When tetragonal Sr5InSi2 in I4/mcm is calculated with DFT-r2SCAN, the magnetization M is 0.00 μ_B/atom.
When monoclinic Ag4Te3Se2 in C2/m is calculated with r²SCAN+rVV10, the number of 4p electrons per selenium atom in filled states is 4.6 and the band center ε_4p − EF of occupied Se states is -3.14 eV.
We ran r²SCAN+SOC on orthorhombic KBi3O4Cl2 in Amm2 and found that its SOC-induced valence-band spin splitting is 23 meV, its energy separation of the spin-split conduction bands is 280 meV and its conduction band spin splitting parameter αc is 1.5 eV Å.
When HfZrTiAl in I-4m2 is calculated with DFT-r2SCAN, the bulk modulus is 96 GPa.
We ran DFT-r2SCAN on ZrAu2 in P6/mmm and found that its principal EFG component Vzz at the Zr site is 4.05 ×10²¹ V/m², its ηQ(Zr) is 0.00, its size of the Zr NMR quadrupolar coupling CQ is 17.2 MHz and its position of the highest-frequency peak in the zirconium NQR spectrum is 5.17 MHz.
When NaErSe2 in R-3m is calculated with DFT-r2SCAN, the average Bader volume of Na is 9.6 Å^3, the average Bader volume of Er is 15.5 Å^3 and the average Bader volume of Se is 37.5 Å^3.
We ran DFT-r2SCAN on ScNiPtAl in F-43m and found that its shortest Ni–Al bond length is 2.68 Å, its shortest Sc–Ni bond length is 2.68 Å and its shortest Sc–Pt bond length is 2.68 Å.
We ran DFT-r2SCAN on tetragonal Hf3Co2Ru in P4/mmm and found that its unscreened Drude ħω_p is 3.99 eV, its unscreened plasma energy (minimum over polarisation directions) is 3.42 eV, its lowest volume plasmon energy Ep is 16.67 eV, its solar absorptance αs (opaque) is 50 %, its visible transmittance T_vis at a film thickness of 10 nm is 26 % and its hyperbolic spectral bandwidth Δ(ħω) is 0.00 eV.
We ran DFT-r2SCAN on Nd2CuO4 in Cmce and found that its total magnetization excluding 4f moments is 0.00 μB per formula unit.
When Zr2FeCu in Fm-3m is calculated with DFT-r2SCAN, the μ_0M_s is 0.051 T and the degree of spin polarisation at the Fermi energy is -2 %.
When orthorhombic BaCa2ZnO4 in Cmcm is calculated with DFT-r2SCAN, the DOS effective mass md* of the conduction band is 0.81 m₀, the effective density of states at the conduction band edge at 300 K is 1.8e+19 cm^-3, the spacing of the two lowest CBs is 0.20 eV, the valence-band hole effective mass is 3.1 m₀, the valence-band density-of-states effective mass is 4.8 m₀ and the effective valence band density of states (300 K) is 2.7e+20 cm^-3.
When cubic MnCoCuZn in F-43m is calculated with DFT-r2SCAN, the reflectance trough wavelength is 430 nm and the dip reflectivity R_dip is 35 %.
When tetragonal CuIn3P2Te2 in P-4m2 is calculated with r²SCAN+rVV10, the band gap pressure coefficient is 71.6 meV/GPa, the calculated ∂Eg/∂(ln V) is -4.36 eV, the calculated derivative of the smallest direct gap with respect to ln V is -4.36 eV and the bulk modulus of elasticity is 60.8 GPa.
When FeGa2SnO6 in P1 is calculated with r²SCAN+U, the μ_Fe is 3.41 μ_B.
When Ba2Pt4Zn3In in P-4m2 is calculated with DFT-r2SCAN, the ε2^inter(0.5 eV) is 52, the ε2^inter(0.75 eV) is 31, the ε2^inter(1 eV) is 30, the ε2^inter(1.25 eV) is 31, the ε2^inter(1.5 eV) is 28 and the ε2^inter(2 eV) is 14.
When monoclinic Ir(HF2)F4 in C2/m is calculated with r²SCAN+rVV10 shifted to the HSE06 gap, the calculated absorption onset relative to the band gap is 0.06 eV, the energy at which direct absorption first reaches 10 per micrometre is 2.99 eV, the α_direct at λ = 589 nm is 0.15 per μm and the ideal solar cell efficiency for a 0.5 μm thick absorber with direct absorption only is 10.5 %.
We ran DFT-r2SCAN on cubic Rb4SrPu3O12 in Im-3m and found that its μ_0M_s is 0.21 T.
When Tl2PmDyS4 in P2/m is calculated with r²SCAN+rVV10, the ΔHf is -1.71 eV per atom.
When tetragonal AgInGeTe4 in I-4 is calculated with r²SCAN+rVV10, the Pugh ratio (K/G) is 1.92, the longitudinal wave velocity is 3.05 km s⁻¹, the transverse speed of sound is 1.69 km s⁻¹, the average elastic wave velocity vm is 1.88 km s⁻¹, the Debye temp. is 176 K and the κ_min is 0.35 W/(m·K).
When monoclinic CsGd(NH2)4 in Cc is calculated with r²SCAN shifted to the HSE06 gap, the energy at which direct absorption first reaches 1 per micrometre is 4.09 eV, the calculated absorption onset relative to the band gap is 0.12 eV, the energy at which direct absorption first reaches 10 per micrometre is 5.33 eV, the α_direct at λ = 589 nm is 0.00 per μm and the ideal solar cell efficiency for a 0.5 μm thick absorber with direct absorption only is 0.0 %.
We ran r²SCAN+rVV10 on tetragonal Rb2PtI4 in I4/mmm and found that its energy spacing of the two uppermost valence bands is 0.00 eV.
When monoclinic Na3NpO4(O2) in P21/c is calculated with DFT-HSE06, the calculated band gap is 2.54 eV.
We ran DFT-r2SCAN on tetragonal Ba2PdAu4Ga3 in P-4m2 and found that its avg. Bader charge (Ba) is 1.33 e, its avg. Bader charge (Pd) is -0.34 e, its avg. Bader charge (Au) is -0.85 e and its avg. Bader charge (Ga) is 0.36 e.
We ran DFT-r2SCAN on orthorhombic La2Au3Al4Si2 in Cmmm and found that its ωp is 4.17 eV, its root mean square (RMS) electron velocity on the Fermi surface is 6.15 ×10⁵ m/s, its ρλ is 18.8 ×10⁻¹⁶ Ω m², its minimum plasma energy ħω_p is 2.84 eV, its maximum plasma energy ħω_p is 4.80 eV and its electrical resistivity times electron mean free path (ρ·λ) for transport along the best axis is 15.0 ×10⁻¹⁶ Ω m².